{"formula": "Y3PdZn2(1 1 0) surface", "sg": "P4/mmm", "case": "7.5 Å thin film", "xc": "SG4", "work function [eV]": 3.32}
{"formula": "Sc3RuCo2Sn3(10-10) surface", "sg": "P-62m", "case": "19.2 Å thin film", "xc": "DFT-HSE06", "remark": "doubtful", "work function [eV]": 4.07}
{"formula": "CoCu(10-11) surface", "sg": "R-3m", "case": "4.3 Å thin film", "xc": "DFT-PBEsol", "work function [eV]": 4.83}
{"formula": "TaMo7", "sg": "R-3m", "case": "(10-10) surface, 6.4 Å film", "xc": "DFT-HSE06", "work function [eV]": 3.99}
{"formula": "Zr3TiAs4(11-20) surface", "sg": "P3m1", "case": "9.3 Å thin film", "xc": "DFT-PBEsol", "work function [eV]": 4.02}
{"formula": "CaPdCuGa2", "sg": "I-4m2", "case": "(100) surface, 4.2 Å film", "xc": "DFT-PBEsol", "work function [eV]": 3.84}
{"formula": "Y2ZrCo2", "sg": "Immm", "case": "(100) surface, 7.5 Å film", "xc": "DFT-HSE06", "work function [eV]": 3.21}
{"formula": "CaPtCuGa2(1 0 0) surface", "sg": "I-4m2", "case": "4.1 Å thin film", "xc": "r2SCAN+SOC", "work function [eV]": 3.77}
{"formula": "LaPdZnGa2", "sg": "I-4m2", "case": "(100) surface, 4.3 Å film", "xc": "DFT-PBEsol", "work function [eV]": 3.98}
{"formula": "Ba3Ag4Sn2(0 1 0) surface", "sg": "C2/m", "case": "7.2 Å thin film", "xc": "DFT-HSE06", "work function [eV]": 3.16}
{"formula": "Ti5TaIn4(1 0 1) surface", "sg": "P4/mmm", "case": "11.7 Å thin film", "xc": "DFT-PBEsol", "work function [eV]": 3.88}
{"formula": "Rh4Pt5Zn(1 1 0) surface", "sg": "P4/mmm", "case": "5.8 Å thin film", "xc": "TM", "work function [eV]": 5.30}
{"formula": "USiS(1 0 0) surface", "sg": "P4/nmm", "case": "7.4 Å thin film", "xc": "DFT (LDA)", "work function [eV]": 3.93}
{"formula": "Ti4VIr3(1 0 0) surface", "sg": "I4/mmm", "case": "4.3 Å thin film", "xc": "DFT-HSE06", "work function [eV]": 4.39}
{"formula": "Ca6O5F(0 1 0) surface", "sg": "C2/m", "case": "15.2 Å thin film", "xc": "AM05", "work function [eV]": 1.61}
{"formula": "Fe5Pt4Pd(1 1 0) surface", "sg": "P2/m", "case": "9.2 Å thin film", "xc": "HSE12s", "work function [eV]": 4.46}